Simulation summary

r2SCAN gives a Nb dopant on a Hf site (13-fold site) in ZnRhHf₄ (P4/mmm, no. 123) (1 in every 16 substituted) a substitution energy of 0.57 eV.

LDA predicts that the (010) Cr₂MnAg₂S₆ surface (C2/m, no. 12) (film thickness 5.1 Å) (remark: doubtful: it includes the strain energy of another functional's geometry) has a surface energy of 0.83 J/m².